1. MoS2 on MoO3: r²SCAN+rVV10 with HSE06 band edges (remark: unreliable, as it has next to no gap; this method failed a lab check: barrier for holes) hole barrier from the lower sheet into the upper -2.466 eV
2. WTe2/MoSi2N4 heterobilayer: r²SCAN+rVV10 with HSE06 band edges (remark: this method failed a lab check: barrier for holes) hole barrier from the lower sheet into the upper -1.308 eV
3. WS2/SnSb2Te4 heterobilayer: r²SCAN+rVV10 with HSE06 band edges (remark: this method failed a lab check: barrier for holes) hole barrier from the lower sheet into the upper 0.810 eV
4. GeS on PtSe2: r²SCAN+rVV10 with HSE06 band edges (remark: this method failed a lab check: barrier for holes) hole barrier from the lower sheet into the upper -0.264 eV
5. PbI2 on MgAl2Se4: r²SCAN+rVV10 with HSE06 band edges (remark: this method failed a lab check: barrier for holes) hole barrier from the lower sheet into the upper 1.428 eV
6. Bi2Se3 on phosphorene: r²SCAN+rVV10 with HSE06 band edges (remark: unreliable, as it has next to no gap; this method failed a lab check: barrier for holes) hole barrier from the lower sheet into the upper 0.887 eV
7. Mo0.75W0.25Se2 on HfSeS: r²SCAN+rVV10 with HSE06 band edges (remark: this method failed a lab check: barrier for holes) hole barrier from the lower sheet into the upper -0.584 eV
8. WTe2/PtTe2 heterobilayer: r²SCAN+rVV10 with HSE06 band edges (remark: this method failed a lab check: barrier for holes) hole barrier from the lower sheet into the upper 0.266 eV
9. SnSe/SnSe2 heterobilayer: r²SCAN+rVV10 with HSE06 band edges (remark: unreliable, as it has next to no gap; this method failed a lab check: barrier for holes) hole barrier from the lower sheet into the upper -1.274 eV
10. BiOBr on MoSi2N4: r²SCAN+rVV10 with HSE06 band edges (remark: this method failed a lab check: barrier for holes) hole barrier from the lower sheet into the upper 1.998 eV
11. GaGeTe/PtSeTe heterobilayer: r²SCAN+rVV10 with HSE06 band edges (remark: this method failed a lab check: barrier for holes) hole barrier from the lower sheet into the upper 0.532 eV
12. WS2 on MoTe2: r²SCAN+rVV10 with HSE06 band edges (remark: this method failed a lab check: barrier for holes) hole barrier from the lower sheet into the upper 0.738 eV
13. Sb2Te3/InSe heterobilayer: r²SCAN+rVV10 with HSE06 band edges (remark: this method failed a lab check: barrier for holes) hole barrier from the lower sheet into the upper -1.209 eV
14. ZrS3/In2Se3-oct heterobilayer: r²SCAN+rVV10 with HSE06 band edges (remark: this method failed a lab check: barrier for holes) hole barrier from the lower sheet into the upper -0.241 eV
15. BiOI on Mo0.5W0.5Se2: r²SCAN+rVV10 with HSE06 band edges (remark: this method failed a lab check: barrier for holes) hole barrier from the lower sheet into the upper 1.373 eV
16. HfSeS/MoTe2 heterobilayer: r²SCAN+rVV10 with HSE06 band edges (remark: this method failed a lab check: barrier for holes) hole barrier from the lower sheet into the upper 0.980 eV
17. InSe on phosphorene: r²SCAN+rVV10 with HSE06 band edges (remark: this method failed a lab check: barrier for holes) hole barrier from the lower sheet into the upper 1.078 eV
18. BiOBr/WSi2N4 heterobilayer: r²SCAN+rVV10 with HSE06 band edges (remark: this method failed a lab check: barrier for holes) hole barrier from the lower sheet into the upper 2.280 eV
19. MoTeS/WSeTe heterobilayer: r²SCAN+rVV10 with HSE06 band edges (remark: unreliable, as it has next to no gap; this method failed a lab check: barrier for holes) hole barrier from the lower sheet into the upper 1.290 eV
20. MoSi2N4/GeSe heterobilayer: r²SCAN+rVV10 with HSE06 band edges (remark: this method failed a lab check: barrier for holes) hole barrier from the lower sheet into the upper 1.046 eV
21. Bi2Te3/InSe heterobilayer: r²SCAN+rVV10 with HSE06 band edges (remark: this method failed a lab check: barrier for holes) hole barrier from the lower sheet into the upper -0.809 eV
22. PtTeSe/Mo0.25W0.75S2 heterobilayer: r²SCAN+rVV10 with HSE06 band edges (remark: this method failed a lab check: barrier for holes) hole barrier from the lower sheet into the upper -0.331 eV
23. PtTeSe/InSe heterobilayer: r²SCAN+rVV10 with HSE06 band edges (remark: this method failed a lab check: barrier for holes) hole barrier from the lower sheet into the upper -0.858 eV
24. Mo0.25W0.75Te2/GaSe heterobilayer: r²SCAN+rVV10 with HSE06 band edges (remark: this method failed a lab check: barrier for holes) hole barrier from the lower sheet into the upper -1.478 eV
25. Mo0.5W0.5S2 on ZrSe2: r²SCAN+rVV10 with HSE06 band edges (remark: this method failed a lab check: barrier for holes) hole barrier from the lower sheet into the upper 0.080 eV
26. HfS2/PdSe2 heterobilayer: r²SCAN+rVV10 with HSE06 band edges (remark: this method failed a lab check: barrier for holes) hole barrier from the lower sheet into the upper 0.835 eV
27. HfNI/Mo0.5W0.5Se2 heterobilayer: r²SCAN+rVV10 with HSE06 band edges (remark: this method failed a lab check: barrier for holes) hole barrier from the lower sheet into the upper -0.194 eV
28. HfSeS/Mo0.5W0.5Se2 heterobilayer: r²SCAN+rVV10 with HSE06 band edges (remark: this method failed a lab check: barrier for holes) hole barrier from the lower sheet into the upper 0.670 eV
29. MoSe2/PbFI heterobilayer: r²SCAN+rVV10 with HSE06 band edges (remark: this method failed a lab check: barrier for holes) hole barrier from the lower sheet into the upper -1.386 eV
30. GaS/SiH heterobilayer: r²SCAN+rVV10 with HSE06 band edges (remark: this method failed a lab check: barrier for holes) hole barrier from the lower sheet into the upper 1.262 eV
31. MgAl2S4/MoTe2 heterobilayer: r²SCAN+rVV10 with HSE06 band edges (remark: this method failed a lab check: barrier for holes) hole barrier from the lower sheet into the upper 0.935 eV
32. PtSeS on In2Se3-tet: r²SCAN+rVV10 with HSE06 band edges (remark: this method failed a lab check: barrier for holes) hole barrier from the lower sheet into the upper 1.165 eV